Computed values

Q: What does binary-encounter-Bethe (BEB) theory on G0W0 levels//ωB97X-D3(BJ) give for gaseous HfS2 (name: hafnium disulfide) (remark: not checked against measurements)?
A: The 70 eV total electron ionisation (EI) cross-section is 14.8 Å², the 100 eV total electron ionisation (EI) cross-section is 13.5 Å², the 200 eV total electron ionisation (EI) cross-section is 9.85 Å², the 500 eV total electron ionisation (EI) cross-section is 5.44 Å² and the 1000 eV total electron ionisation (EI) cross-section is 3.22 Å².

Q: What does PBEsol give for a step kink (step edge ∥ [11̄0]) on the (110) surface of rhodium (Rh) [Fm3̄m] (Rh atom with coordination number 8 (cutoff 3.20 Å) on the unreconstructed (10 11 2̄) vicinal surface, kink spacing 10.7 Å, terrace width 9.9 Å)?
A: The atomic shift from the bulk-truncated position perpendicular to the vicinal plane (positive toward the vacuum) is -0.07 Å, the average change from bulk in the lengths of bonds to neighboring atoms is -1.3 % and the occupied d-band center relative to the Fermi level is -2.50 eV.

Q: What does optB88-vdW//rev-vdW-DF2 give for the reaction Ni(iPr-amd)2* → Ni(CH3CH(CH2)NC(CH3)NCH(CH3)CH3)(iPr-amd)* + H* on Al/Ni-terminated NiAl(110) precovered with 12.2 Al per nm² (1.64 nm² cell, iPr-amd: N,N'-diisopropylacetamidinate) (remark: the same calculation in rev-vdW-DF2 missed its lab check on clean surfaces' barriers; the surface itself rearranges)?
A: The barrier height from the adsorbed reactant to the transition state is 1.31 eV.

Q: What does HSE06 give for the W-vacancy pair (W_In–V_Zn) in IGZO (InGaZnO₄) [P2/m] (cation-ordered structure, In site coordinated by 6 O, average distance 2.19 Å, total magnetic moment 0 μB for q = +1 and 1 μB for q = 0) (remark: such energies were too low in their lab check)?
A: The vertical electron photoionization energy of the defect in charge state 0 is 1.14 eV and the E_em for hole capture at q = 0 (vertical, if radiative) is 1.88 eV.